Computed values

When Pd substituting for Ni (site 3 of 3) in WNi7 (P-6m2) (1 in 21) is calculated with PBEsol, the density of states within about 0.4 eV of the Fermi energy is 1.276 states/eV per atom.

We ran HISS on neutral interstitial zirconium (Zr_{i}) in ZrTaSn2Se8 (P2/m) (36-atom simulation cell) and found that its density of states within about 0.4 eV of the Fermi energy is 0.257 states/eV per atom.